First-principles data

* Im-3m Ta(100) on Fm-3m ZrN(100): r²SCAN+rVV10 work of separation W_sep 4.87 J/m2, shortest nearest-neighbor distance across the interface 2.16 angstrom, ΔΦ (film relative to the substrate) 1.95 eV
* Pt(111) on SnO2(100) (rutile structure): r²SCAN+rVV10 with HSE06 band edges ΦBn 0.495 eV
* a-Al₀.₈Ge₀.₂O₁.₆/GaN heterojunction: r²SCAN with hybrid band edges (remark: a learned potential made the glass) valence band offset of the semiconductor with respect to the insulator 1.28 eV
* interface between ZrSi₂ and Si(110): r²SCAN with HSE06 band edges ΦBn 0.498 eV, ΦBp 0.621 eV [experiment: ZrSi2 on Si: Schottky barrier for electrons 0.55 eV (n-type, polycrystalline contact, I-V), Schottky barrier for holes 0.55 eV (p-type)]
* CoSi₂(110) [Fm3̄m] on top of NiSi₃P₄(102) [I4̄2m]: r²SCAN+rVV10 (remark: this method failed a lab check: work of separation) work of separation W_sep 2.32 J/m2
* Pm-3m CoGa(110) on Fm-3m MgO(100), fit 2: r²SCAN+rVV10 shortest nearest-neighbor distance across the interface 2.51 angstrom, interfacial dipole energy 1.42 eV
* MgSiN₂(100) [Pna2₁] on top of SrTiO₃(110) [Pm3̄m]: r²SCAN+rVV10 work of separation W_sep 1.97 J/m2, shortest nearest-neighbor distance across the interface 1.66 angstrom, interfacial dipole energy 0.613 eV
* trigonal NaNb₆Te₈ (P3̄): r²SCAN bulk modulus B0 67 GPa